At the r²SCAN+D3(BJ)-ATM level, Al3InPAs3 (space group Pmm2, #25) (pressurized to 4 GPa) shows a volume of 22 Å3/atom.
According to r²SCAN+D3(BJ), BiSbSeTe2 (space group P2/m, #10) (+0.75% [010] uniaxial strain) has a lattice parameter a of 7.359 Å, a length of lattice vector b of 4.278 Å, a lattice parameter c of 10.47 Å, a theoretical density of 6.885 g cm⁻³, a mean nearest-neighbour (NN) spacing of 3.001 Å and a minimum first-shell coordination distance d_min of Bi of 3.047 Å.
According to PBEsol, VZnO3 (space group Cmcm, #63) has a softest optical mode frequency at q = 0 (negative if unstable) of 80.25 cm^-1.
According to PET-OMat-S (machine-learned potential), CdAg2GeS4 (space group I-42m, #121) (+1% [100] uniaxial strain) has a strain-induced change in total energy of 0.213 meV/atom and a uniaxial stress (+ tensile, − compressive) of 0.286 GPa.
According to r²SCAN, MgAl2Se4 (space group I-4) has a volume of 26 Å3/atom.
At the r²SCAN level, Ni2CoRu2 (space group C2/m, #12) (remark: doubtful) shows a volume of 12 Å3/atom.
According to r²SCAN, A15 RhNb3 has a density of states within about 0.2 eV of the Fermi energy of 0.658 states/eV per atom.
At the r²SCAN level, Ti5MoN6 (space group P4/mmm, #123) shows a theoretical density of 6.053 g cm⁻³, a mean nearest-neighbour (NN) spacing of 2.109 Å, a lattice parameter a of 3.006 Å, a lattice parameter c of 12.73 Å and an average distance from the Mo site to its 6 nearest neighbors of 2.141 Å.
At the HSE06 level, MgLu3O (space group Pm-3m) (+1% biaxial strain in the (111) plane) shows a softest optical mode frequency at q = 0 (negative if unstable) of 99.98 cm^-1.
At the PBEsol level, Ga4AlAs5 (space group Imm2) shows an effective mass of electrons of 0.04 mₑ.
At the PBEsol level, YAuP2 (space group I-4m2) (on the lattice of YNiP2) shows a computed Eg of 0.0 eV.
At the r²SCAN+rVV10 level, PbCdSSe (space group P-6m2, #187) shows a volume of 25 Å3/atom.
At the rev-vdW-DF2 level, WPt2Ni (space group I4/mmm) shows a formation energy of -0.3 eV per atom.
At the r²SCAN level, Cd2BaSb (space group P4mm, #99) shows a density of states within about 0.2 eV of the Fermi energy of 0.470 states/eV per atom, a Fermi-surface average of vF of 4.578 10⁵ m/s, a Drude plasma energy ħω_p averaged over directions of 3.105 eV, an in-plane Drude plasma frequency of 3.234 eV, a c-axis unscreened plasma energy of 2.829 eV and a mean ρ0 × λ over crystal directions of 27.84 10⁻¹⁶ Ω m².
According to LDA, Zn4AuTa (space group P6/mmm, #191) has a density of states within about 0.2 eV of the Fermi energy of 0.374 states/eV per atom.
At the rigid-ion Morse (force field) level, rutile-type zirconia (+3% (001) biaxial strain) shows a strain-induced change in total energy of 30.53 meV/atom and an average of the two in-plane principal stresses (tension taken as positive) of 12.33 GPa.